formula & symmetry & system & method & result \\
\hline
Sr3Si4P6 & P21/m & (001) surface, ending in 2 P over Sr & r2SCAN & change in distance of the outermost P atoms from the slab midplane on relaxation 0.09 Å \\
tetragonal Ca11Bi10 & I4/mmm & (110) facet, top layer a half-occupied layer of Bi, then 2 Bi and Ca4Bi2 & r²SCAN+rVV10 & change in distance of the outermost Bi atoms from the slab midplane on relaxation 0.10 Å \\
cubic ScRh3 & Pm-3m & (110) facet, top layer a half-occupied layer of Rh, then ScRh & r2SCAN & change in distance of the outermost Rh atoms from the slab midplane on relaxation -0.20 Å \\
CaGa2 & P63/mmc & (10-12) surface, ending in Ga over Ga and 2 Ca & r2SCAN & change in distance of the outermost Ga atoms from the slab midplane on relaxation -0.46 Å \\
orthorhombic Pd2Al & Pnma & (210) facet, top layer PdAl, then Pd & r2SCAN & change in distance of the outermost Al atoms from the slab midplane on relaxation -0.14 Å; change in distance of the outermost Pd atoms from the slab midplane on relaxation -0.08 Å \\
triclinic AuSc3O6 & P-1 & (100) facet, top layer O, then Sc & r2SCAN & change in distance of the outermost O atoms from the slab midplane on relaxation -0.17 Å \\
Y6BSe3S2 & C2/m & (010) surface, ending in SeS over 2 Y & r2SCAN & change in distance of the outermost S atoms from the slab midplane on relaxation 0.01 Å; change in distance of the outermost Se atoms from the slab midplane on relaxation 0.08 Å \\
orthorhombic Mg3TaRh4 & Pmmm & (011) facet, top layer a half-occupied layer of MgRh, then MgRh and TaRh & r2SCAN & change in distance of the outermost Mg atoms from the slab midplane on relaxation -0.17 Å; change in distance of the outermost Rh atoms from the slab midplane on relaxation -0.23 Å \\
monoclinic CuNiO2 & C2/m & (100) facet, top layer O, then CuNi & r²SCAN+U & change in distance of the outermost O atoms from the slab midplane on relaxation -0.18 Å \\
orthorhombic YNbO2(SeO3)2 & Cmce & (010) facet, top layer a half-occupied layer of O, then O & r2SCAN & change in distance of the outermost O atoms from the slab midplane on relaxation -0.06 Å \\
BiSiTe3 & P-31m & (11-26) surface, ending in Te (out of BiSiTe3) over Si0.5Te1.5 (out of BiSiTe3), BiSi0.5Te1.5 (out of BiSiTe3), BiSiTe2 (out of BiSiTe3) and BiSiTe3 & r²SCAN+rVV10 & change in distance of the outermost Te atoms from the slab midplane on relaxation -0.10 Å \\
CuIn2PS2 & I-4m2 & (001) surface, ending in half a plane of Cu over S & r2SCAN & change in distance of the outermost Cu atoms from the slab midplane on relaxation -1.04 Å \\
orthorhombic Ba2BiInSe5 & Cmc21 & (010) facet, top layer Se, then Se & r²SCAN+rVV10 & change in distance of the outermost Se atoms from the slab midplane on relaxation -0.05 Å \\
monoclinic calcium strontium orthosilicate (SrCaSiO4) & P21/m & (001) facet, top layer Sr, then O & r2SCAN & change in distance of the outermost Sr atoms from the slab midplane on relaxation -0.27 Å \\
orthorhombic CaIrIn4 & Pmma & (001) facet, top layer Ca, then 2 In & r2SCAN & change in distance of the outermost Ca atoms from the slab midplane on relaxation -0.20 Å \\
triclinic Cu5O2(AsO4)2 & P-1 & (001) facet, top layer Cu, then O & r2SCAN & change in distance of the outermost Cu atoms from the slab midplane on relaxation -0.62 Å \\